[HLE17] Sr2Pd4P3 (I-4m2): D(E) averaged from about 0.2 eV below to about 0.2 eV above EF = 0.399 states/eV per atom
[vdW-DF] Ta2NbAsP2 (Amm2), (010) surface, 14.9 Å film: D(E) averaged from about 0.2 eV below to about 0.2 eV above EF = 0.341 states/eV per atom
[rev-vdW-DF2] orthorhombic La2PtPd2 (Immm, #71): D(E) averaged from about 0.2 eV below to about 0.2 eV above EF = 0.561 states/eV per atom
[DFT (r2SCAN)] orthorhombic Zn2ZrGe2(001) (Cmcm, #63), 7.6 Å slab: D(E) averaged from about 0.2 eV below to about 0.2 eV above EF = 0.406 states/eV per atom
[DFT (r2SCAN)] IrCoNi2Al4 (I4mm), (100) surface, 6.0 Å film: D(E) averaged from about 0.2 eV below to about 0.2 eV above EF = 0.641 states/eV per atom
[r2SCAN+rVV10] rhombohedral La2PtAl(11-20) (R3m, #160), 11.3 Å slab: D(E) averaged from about 0.2 eV below to about 0.2 eV above EF = 0.903 states/eV per atom
[DFT (r2SCAN)] orthorhombic Ag2Nb3Se6Te(010) (Amm2, #38), 15.2 Å slab: D(E) averaged from about 0.2 eV below to about 0.2 eV above EF = 0.224 states/eV per atom
[DFT (PBEsol)] monoclinic ScCr2Te4 (C2/m, #12): D(E) averaged from about 0.2 eV below to about 0.2 eV above EF = 0.538 states/eV per atom, spin polarization near the Fermi level = 46.83 %, largest atomic spin magnetic moment = 3.227 Bohr magnetons